With DFT-r2SCAN, we obtain for a V_Cu^{0} center (site 2 of 4) in Cu6AlSn (Pmm2, No. 25) (calculated in a cell of 32 atoms) a DOS near EF (about ±0.4 eV) of 0.294 states/eV per atom. Calculations on an O_N center (site 2 of 3) in Ga2NAs (P3m1, No. 156) (doped with 11.1% oxygen) with DFT-PBE yield a DOS near EF (about ±0.4 eV) of 0.112 states/eV per atom.